PET-OMat-S (machine-learned potential) run on AgInSiSe₄ [I4̄, no. 82] finished: ΔE_f = -0.43 eV atom⁻¹
BEEF-vdW run on ZrTiCoPd [P4mm, no. 99] finished: density of states within about 0.4 eV of the Fermi energy = 0.998 states/eV per atom
RPA@r2SCAN run on Mg2SeTe [P4/mmm] finished: ΔE_f = -1.23 eV atom⁻¹
SCAN+rVV10 run on Ge₃S₅Se [Cm, no. 8] (remark: doubtful: it includes the strain energy of another functional's geometry) finished: ΔE_f = -0.28 eV atom⁻¹
DFT-PBEsol run on MgCd3Zn3S7 [R3m] finished: wavenumber of the lowest-lying optical phonon at the Brillouin zone centre (negative if imaginary) = 26.09 1/cm, one-third of the trace of the high-frequency dielectric tensor = 5.914, isotropic average of the lattice thermal conductivity tensor at 300 K = 7.739 W/m-K, κ_L perpendicular to c at 300 K = 8.773 W/m-K, κ_L,c(300 K) = 5.671 W/m-K, average κ_L at 300 K (isotopically pure) = 8.067 W/m-K
GW (G0W0@r2SCAN) run on CsLi2Sb [R-3m] finished: calculated minimum direct band gap = 1.683 eV
PET-OMAD-S (machine-learned potential) run on HfPdAgZn [F4̄3m, no. 216] finished: ΔE_f = -0.35 eV atom⁻¹
r2SCAN+rVV10 run on LaMn2Ge2 [Fmmm] finished: calculated band gap = 0.00 eV